DFT results

compound	symmetry	system	theory	result
BeBr₄Rb₂	P2₁/m, no. 11	-	r2SCAN+rVV10	nearest-neighbour Be–Br distance 2.18 Å; nearest-neighbour Rb–Br distance 3.33 Å
Bi₂FeInO₆	R3, no. 146	-	r2SCAN+U	EFG V_zz (Fe) 2.92 ×10²¹ V/m²; EFG asymmetry parameter η at the Fe site 0.01; EFG V_zz (In) 5.94 ×10²¹ V/m²; EFG asymmetry parameter η at the In site 0.01; unsigned quadrupole coupling constant (QCC) of In 111 MHz; highest In NQR frequency 18.5 MHz
BiO₆PdSb	P3̄1c, no. 163	-	r2SCAN meta-GGA	valence-band hole effective mass within the ab plane 3.1 m₀; m_h* (∥ c) 1.1 m₀
rubidium guanidinate	Pnma, no. 62	-	r2SCAN+rVV10	electron effective mass m* 1.40 m₀
AsMnNU	P4/nmm, no. 129	-	r2SCAN meta-GGA	enthalpy of formation -1.2 eV per atom
Na₈Sb₄Si	Fd3̄m, no. 227	121Sb Mössbauer spectrum	r2SCAN+rVV10	δ_IS (Sb, rel. to InSb) 0.93 mm/s; signed quadrupole coupling constant (QCC) of Sb -14.18 mm/s; EFG V_zz (Sb) 32.3 ×10²¹ V/m²; EFG asymmetry parameter η at the Sb site 0.00
IrPS	Pca21	-	HSE06 hybrid DFT	calculated direct gap E_g^dir 3.33 eV; calculated SOC-corrected band gap 2.46 eV; calculated lowest direct bandgap including spin-orbit interaction 3.18 eV
Ba₂FHI₂	P4̄m2, no. 115	-	r2SCAN meta-GGA	non-SOC r2SCAN band gap 4.06 eV